{"compound": "CdMo4S8", "space_group": "P63/mmc", "method": "r²SCAN", "net spin moment [μ_B/atom]": 0.00}
{"compound": "spinel HgAl2S4", "method": "r²SCAN+rVV10", "net spin moment [μ_B/atom]": 0.00}
{"compound": "CdGe5Te6", "space_group": "P3m1", "method": "r²SCAN+D4", "net spin moment [μ_B/atom]": 0.00}
{"compound": "NiAl3Si2O10", "space_group": "Pnn2", "method": "r²SCAN", "net spin moment [μ_B/atom]": 0.06}
{"compound": "ScGa3Al2", "space_group": "P-4m2", "method": "r²SCAN", "net spin moment [μ_B/atom]": 0.00}
{"compound": "Cd3Be12PoTe14", "space_group": "Imm2", "method": "r²SCAN+rVV10", "net spin moment [μ_B/atom]": 0.00}
{"compound": "Mn2RhTe2", "space_group": "P-4m2", "method": "r²SCAN", "remark": "the magnetic order is undecided", "net spin moment [μ_B/atom]": 1.79}
{"compound": "LaSiAsO6", "space_group": "P312", "method": "r²SCAN", "net spin moment [μ_B/atom]": 0.00}
{"compound": "In4GaAs5", "space_group": "I-4", "method": "r²SCAN+rVV10", "net spin moment [μ_B/atom]": 0.00}
{"compound": "HfRu2Si2", "space_group": "I4/mmm", "method": "r²SCAN", "net spin moment [μ_B/atom]": 0.00}
{"compound": "La16CuIr7O48", "space_group": "P-1", "method": "r²SCAN", "remark": "the magnetic order is undecided", "net spin moment [μ_B/atom]": 0.00}
{"compound": "Mg7Sn9F48", "space_group": "R-3", "method": "r²SCAN", "net spin moment [μ_B/atom]": 0.00}
{"compound": "NiPSe", "space_group": "Pbcn", "method": "r²SCAN", "net spin moment [μ_B/atom]": 0.00}
{"compound": "Ba5In2Ga2Sn4Br2", "space_group": "R-3m", "method": "r²SCAN+rVV10", "net spin moment [μ_B/atom]": 0.00}
{"compound": "Li3Ca9Nd3Mg34Zn9", "space_group": "R3m", "method": "r²SCAN", "remark": "4f moments left out; the magnetic order is undecided", "net spin moment [μ_B/atom]": 0.01}
{"compound": "hafnium digermanide (HfGe2)", "space_group": "I4_1/amd", "method": "r²SCAN", "net spin moment [μ_B/atom]": 0.00}
{"compound": "colquiriite-type LiSAF", "method": "r²SCAN", "net spin moment [μ_B/atom]": 0.00}
{"compound": "Cd2OF2", "space_group": "Ibca", "method": "r²SCAN+rVV10", "net spin moment [μ_B/atom]": 0.00}
{"compound": "Co3PtN", "space_group": "Pm-3m", "method": "r²SCAN", "net spin moment [μ_B/atom]": 1.12}
{"compound": "W8Mo2N11", "space_group": "Cmmm", "method": "r²SCAN", "net spin moment [μ_B/atom]": 0.00}
{"compound": "RbHf3TiN5", "space_group": "R3m", "method": "PBEsol", "net spin moment [μ_B/atom]": 0.00}
{"compound": "NaCuSe", "space_group": "Pnma", "method": "r²SCAN", "net spin moment [μ_B/atom]": 0.00}
{"compound": "Ca2Pt", "space_group": "Fd-3m", "method": "r²SCAN+rVV10", "net spin moment [μ_B/atom]": 0.00}
{"compound": "La2ZnPdO6", "space_group": "P2_1/c", "method": "HSE06", "net spin moment [μ_B/atom]": 0.00}